indium aluminum phosphide In4AlP5 (No. 160) | GFN1-xTB (tight binding) | elastic stiffness coefficient c44 23.86 GPa | Poisson's ratio (Voigt–Reuss–Hill average) 0.326 | empirical Vickers hardness estimate 4.024 GPa | polycrystalline longitudinal elastic wave velocity vl 4.961 km/s | transverse elastic wave velocity in the polycrystal 2.523 km/s | Debye temperature from elastic wave velocities 286.2 K